Computed values

- SnCuLa$_{3}$Se$_{7}$ (space group P6$_{3}$, #173), uniaxially strained by -1.5% along [11$\bar{2}$0]: RS-DDH calculated electronic band gap 2.1 eV
- Rb$_{2}$I$_{2}$BrCl (space group P$\bar{1}$, #2), (2+2) SL: DFT-HSE06 calculated electronic band gap 2.9 eV
- BiN$_{2}$F$_{5}$ (space group Immm, #71), +2.4% shear deformation between [010] and [100]: mBJ calculated electronic band gap 4.3 eV
- SnScN (space group P$\bar{6}$m2, #187): DFT (LDA) calculated electronic band gap 0.0 eV
- HfRuIrAl (space group F-43m): r2SCAN+rVV10 calculated electronic band gap 0.2 eV
- Ga$_{2}$PtNi$_{3}$Ca$_{4}$ (space group Cm, #8): DFT-HSE06 calculated electronic band gap 0.0 eV
- MoW3O6 (space group R3): vdW-DF2 calculated electronic band gap 0.0 eV
- Pd3Mg2In (space group P-3m1): DFT (LDA) calculated electronic band gap 0.0 eV
- InAlMn$_{2}$ (space group P4/mmm, #123): DFT-HSE06 calculated electronic band gap 0.0 eV
- ZnMgO$_{2}$ (space group P4/nmm, #129), biaxially strained by -3% in the (001) plane, cell otherwise fixed: DFT-r2SCAN calculated electronic band gap 2.9 eV; vs experiment: Mg0.5Zn0.5O (alloy): band gap = 4.5 eV (film)
- Ge2SeTe (space group R3m), +1% biaxial strain in the (0001) plane: LDA+SOC calculated electronic band gap 0.2 eV
- CaSrSb$_{2}$O$_{4}$Cl$_{2}$ (space group Amm2, #38): HISS+SOC calculated electronic band gap 4.8 eV